Simulation summary

amorphous Al2O3 with 7.2 OH per nm², band of the O-H stretch of OH bonded to two Al (the 2nd highest in wavenumber of 3 such; one mode per cell), 1.1 nm² cell by r2SCAN+rVV10 (remark: not checked against measurements; one small patch, and a learned potential made the glass) → infrared intensity (per cell, field normal to the surface) 37 km/mol
near-interface N_O with added H in a-SiO2/a-InGaZnO4 (model 2), 1.8 Å into the amorphous SiO2 from interface 1 by r2SCAN (remark: one site in one model; not checked against measurements) → binding energy (positive if bound) relative to interstitial H 5.0 Å into the amorphous SiO2 (Fermi level at the VBM of amorphous InGaZnO4) 0.74 eV, binding energy (positive if bound) relative to interstitial H 5.0 Å into the amorphous SiO2 (Fermi level at mid-gap of amorphous InGaZnO4) 2.08 eV, binding energy (positive if bound) relative to interstitial H 5.0 Å into the amorphous SiO2 (Fermi level at the CBM of amorphous InGaZnO4) 2.84 eV
product complex of the gas-phase ligand exchange Ir(acac)(CO)2 + BH3 → IrH(CO)2 + BH2OC(CH3)(CHC(CH3)(O)), singlet; acac: acetylacetonate by ωB97X-D3(BJ) → B-O distance (bond that the reaction forms) 1.49 Å, B-O Mayer bond order (bond that the reaction forms) 1.77
gas-phase reaction Ta(NMe2)5 + H2S → Ta(NMe2)4(SH) + HNMe2 by r2SCAN-D4//PBE0-D3(BJ) (remark: not checked against measurements) → reaction enthalpy at 298 K -43.4 kJ/mol
Sn4Sr (Cmcm), r2SCAN structure, axes a < c < b by PBEsol + Boltzmann transport with a constant mean free path (remark: the same calculation in r2SCAN missed its lab check) → apparent carrier density from the size of the mean Hall coefficient at 295 K 32.7 ×10²² cm⁻³, Hall mobility at 295 K per nm of mean free path 0.135 cm²/(V s)
a-In–Ga–Zn–O with cation ratio In:Ga:Zn = 5:1:6, In atom (bonded to 5 O; 2.04 Å from the defect) at an O vacancy holding one H (charge -1; as H on metal; the missing O was bonded to 1 In and 3 Zn; nearest metals Zn at 1.6 Å, Zn at 1.8 Å, In at 2.0 Å, Zn at 2.2 Å and Zn at 3.1 Å) by LAK on r2SCAN geometries (remark: such values missed their lab check, which had only other elements; a learned potential made the glass; it may ionize in a larger cell; metals trap two of the electrons, and in HSE06 such forms are almost never as stable as charge +1) → quadrupole coupling C_Q of ¹¹⁵In 251 MHz
(10-10) surface of fluorinated wurtzite-type ZnO, 11.9 F atoms/nm², ligand transfer F* + Hacac → acac* + HF, which hands acac to a top Zn atom (originally bonded to 4 F and 1 O), 1.34 nm² cell by HSE06-D3(BJ)//r2SCAN+rVV10 (remark: not checked against measurements; the surface is metastable, as it has a lower form) → adsorption energy before reaction (negative if bound) -1.09 eV, reaction energy (from the separated reactants to the separated products) -0.39 eV, reaction energy (from the separated reactants to the adsorbed products, before desorption) -0.53 eV, desorption energy of the gaseous product 0.14 eV, reaction energy (from the separated reactants to the separated products, in the surface's lowest form found) -0.62 eV
clean (111) facet of Pt, reaction Hf(NMe2)4 → C8H23HfN4* + H* (by C-H scission; Hf(NMe2)4 = tetrakis(dimethylamido)hafnium) at a full inhibitor layer of acetylacetone (enol) (bound by Hacac → C5H7O2* + ½ H2; 2.4 per nm²), 1.67 nm² cell, gas at 10 Pa by transition-state theory on optB88-vdW//r2SCAN+rVV10 (remark: not checked against measurements; assumes that the H is carried off; with estimated vibrations) → log10 of the net rate per site in s⁻¹, ignoring competing reactions (150 °C) 0.1, log10 of the net rate per site in s⁻¹, ignoring competing reactions (250 °C) -1.1, log10 of the net rate per site in s⁻¹, ignoring competing reactions (350 °C) -1.8
oxygen vacancy in 2:1:1 amorphous In-Ga-Zn oxide (In:Ga:Zn cation ratio), 171-atom sample no. 4 by HSE06 (relaxed in HSE06) + transition-state theory with r2SCAN prefactors (remark: a learned potential made the glass; not checked against measurements; the highest saddle's energy is only estimated; corrected for the glass's own relaxation) → log10 of the defect's diffusivity in cm²/s (charge +2, at 100 °C) -16.6, log10 of the defect's diffusivity in cm²/s (charge +2, at 200 °C) -13.4, log10 of the defect's diffusivity in cm²/s (charge +2, at 300 °C) -11.4, log10 of the defect's diffusivity in cm²/s (charge +2, at 400 °C) -10.0
gas-phase reaction RuCp2 + Si(OH)(NH2)3 → Ru(OSi(NH2)3)Cp + CpH, second reactant: a molecular model of a silanol on nitride; surface modeled: silicon nitride by ωB97X-D3(BJ) (remark: the new group bends back onto the metal, which a surface may not allow) → reaction entropy at 298 K and 1 bar 24.4 J/(mol K), zero-point contribution to the reaction enthalpy -2.4 kJ/mol
initially bare Al(111), after adsorbing 21.8 O per nm², removal of one surface atom as AlO(g), 0.83 nm² cell by r2SCAN+rVV10 (remark: not checked against measurements; a rebuilt layer, which a real surface needn't reach; an upper bound) → removal energy (at the easiest site found, with any ligands taken from the surface) 8.75 eV
monoclinic (P21/c) ZrO2 with Nd on 12.5% of the cation sites and compensating vacancies on 3.12% of the O sites, stress-free, one quasi-random Zr28Nd4O62 cell by HSE06 (remark: not checked against measurements) → mean optical permittivity 4.41
isolated neutral F–Ru atom pair, lowest electronic state found, relative to the separate atoms by scalar-relativistic MP2 (remark: not checked against measurements) → interaction energy (0.7 Å apart) 232.7 eV, interaction energy (0.8 Å apart) 132.5 eV, interaction energy (0.9 Å apart) 78.17 eV, interaction energy (1 Å apart) 46.35 eV, interaction energy (1.1 Å apart) 26.71 eV, interaction energy (1.2 Å apart) 14.31 eV
amorphous InGaZnO4 (cooled at 3 K/ps), Zn atom (with a share of the trapped electrons; neighbours O at 1.95, 1.96 and 2.10 Å; nearest metal In at 2.49 Å; 3.08 Å from the defect) at interstitial H (charge -1; as a hydroxyl; nearest metals Ga at 2.3 Å, Zn at 2.5 Å, Zn at 2.6 Å, In at 3.0 Å and Zn at 3.1 Å) by r2SCAN (remark: such values missed their lab check; a learned potential made the glass; it may ionize in a larger cell; metals trap two of the electrons, and in HSE06 such forms are almost never as stable as charge +1) → quadrupole coupling C_Q of ⁶⁷Zn 21.3 MHz, field-gradient asymmetry η 0.70
a single W adatom at a close-packed step of Cu(100) by transition-state theory on r2SCAN+rVV10 (remark: this method missed its lab check on barriers; the adatom is metastable, as it's lower once it enters or rearranges the surface; functionals disagree on its spin) → rate per path of hopping along the step's foot (25 °C) 210000 s⁻¹, rate per path of hopping along the step's foot (100 °C) 5.5e+06 s⁻¹, rate per path of hopping along the step's foot (250 °C) 2.2e+08 s⁻¹, rate per path of hopping along the step's foot (400 °C) 1.7e+09 s⁻¹
β-Si3N4(0001) with 6.0 NH2 and 6.0 NH per nm², etch step (*N)SiF3 + NH3(g) → *NH + SiF3(NH2)(g) (NH3 breaking the last Si-N back bond; once the site has reacted with 2 HF), 1.50 nm² cell by HSE06-D3(BJ)//r2SCAN+rVV10 (remark: r2SCAN+rVV10 missed its lab check on barriers; a higher saddle may lie on the way; the saddle covers only a later part of the step) → activation barrier (from the adsorbed state) 1.04 eV, transition-state energy (relative to the separated reactants) 0.42 eV